Simulation summary

- Co3Al4 [R-3m]: r²SCAN-L D(E) averaged from about 0.2 eV below to about 0.2 eV above E_F 0.712 states/eV per atom
- Y2IrSi2 [P4/mbm]: PBEsol D(E) averaged from about 0.2 eV below to about 0.2 eV above E_F 0.495 states/eV per atom
- HfPdCuGa [F-43m]: PBEsol D(E) averaged from about 0.2 eV below to about 0.2 eV above E_F 0.359 states/eV per atom, avg. Fermi velocity v_F 5.158 10⁵ m/s, arithmetic mean of the Voigt and Reuss shear moduli 23.12 GPa, Hill Young's modulus E_H 66.18 GPa, elastic stiffness c11 169.5 GPa, elastic stiffness c12 156.9 GPa
- ScAlGe [Cmcm]: sX-LDA D(E) averaged from about 0.2 eV below to about 0.2 eV above E_F 0.268 states/eV per atom
- ordered Ta2Ga0.5Al0.5C (11-20) surface [P-6m2], 4.6 Å thick film: r²SCAN+D3(BJ)-ATM D(E) averaged from about 0.2 eV below to about 0.2 eV above E_F 0.319 states/eV per atom
- Hf4NiGe4 [C2/m], (110) surface, 13.8 Å film: PBEsol D(E) averaged from about 0.2 eV below to about 0.2 eV above E_F 0.612 states/eV per atom
- V10Mn (001) surface [C2/m], 14.6 Å thick film: HISS D(E) averaged from about 0.2 eV below to about 0.2 eV above E_F 0.766 states/eV per atom
- MoIr4Cu3Al4 [C2], (100) surface, 12.2 Å film: PBEsol D(E) averaged from about 0.2 eV below to about 0.2 eV above E_F 0.581 states/eV per atom
- Rh3Pt7, (100) film, ~14 Å slab cut parallel to {110} of the cubic parent structure, with Au occupying the outermost Pt sites: SG4 D(E) averaged from about 0.2 eV below to about 0.2 eV above E_F 1.759 states/eV per atom
- La2WMoC3 (010) surface [Cm], 3.4 Å thick film: HISS D(E) averaged from about 0.2 eV below to about 0.2 eV above E_F 0.425 states/eV per atom
- Co2Pt (110) surface [I4/mmm], 3.7 Å thick film: BEEF-vdW D(E) averaged from about 0.2 eV below to about 0.2 eV above E_F 1.200 states/eV per atom, spin polarization around the Fermi energy -69.38 %, highest spin moment of any atom 1.930 μB
- HfTaC2 (100) surface [P4/nmm], 6.4 Å thick film: HSE12s D(E) averaged from about 0.2 eV below to about 0.2 eV above E_F 0.361 states/eV per atom
- AgCuAu2Sn2 (110) surface [Cmme], 8.0 Å thick film: HSE06 D(E) averaged from about 0.2 eV below to about 0.2 eV above E_F 0.325 states/eV per atom
- CrRh2 (0001) surface [P6_3/mmc], 19.1 Å thick film: HSE06 D(E) averaged from about 0.2 eV below to about 0.2 eV above E_F 0.558 states/eV per atom
- Au3CuIn (001) surface [Pmmn], 15.6 Å thick film: PBEsol D(E) averaged from about 0.2 eV below to about 0.2 eV above E_F 0.435 states/eV per atom
- WPt2 (001) surface [Cmcm], 11.3 Å thick film: WC D(E) averaged from about 0.2 eV below to about 0.2 eV above E_F 0.537 states/eV per atom
- Ta2WN3 [P-6m2]: r²SCAN+SOC D(E) averaged from about 0.2 eV below to about 0.2 eV above E_F 0.334 states/eV per atom
- ordered CoGa0.8Al0.2 [P4/mmm]: HSEsol D(E) averaged from about 0.2 eV below to about 0.2 eV above E_F 0.255 states/eV per atom
- MnFe4PtNi4 [P4mm]: PBEsol D(E) averaged from about 0.2 eV below to about 0.2 eV above E_F 0.835 states/eV per atom, spin polarization around the Fermi energy -7.90 %, arithmetic mean of the Voigt and Reuss shear moduli 109.1 GPa, Hill Young's modulus E_H 277.4 GPa, elastic stiffness c11 394.8 GPa, elastic stiffness c12 50.24 GPa
- L10 CoNi (110) surface [P4/mmm], 3.4 Å thick film: PBEsol D(E) averaged from about 0.2 eV below to about 0.2 eV above E_F 1.325 states/eV per atom, spin polarization around the Fermi energy -77.54 %, highest spin moment of any atom 1.920 μB
- CaBi (10-10) surface [P6_3/mmc], 4.2 Å thick film: PBEsol (remark: doubtful) D(E) averaged from about 0.2 eV below to about 0.2 eV above E_F 0.387 states/eV per atom
- ScV2 [I4/mmm]: rev-vdW-DF2 D(E) averaged from about 0.2 eV below to about 0.2 eV above E_F 0.985 states/eV per atom, avg. Fermi velocity v_F 2.733 10⁵ m/s
- Sc5PSe4 (100) surface [I4/m], 12.8 Å thick film: PBEsol D(E) averaged from about 0.2 eV below to about 0.2 eV above E_F 0.569 states/eV per atom
- EuNiSi2 (001) surface [Cmcm], 6.0 Å thick film: HSE06 (remark: not the ground state) D(E) averaged from about 0.2 eV below to about 0.2 eV above E_F 0.422 states/eV per atom, spin polarization around the Fermi energy -15.44 %, highest spin moment of any atom 6.946 μB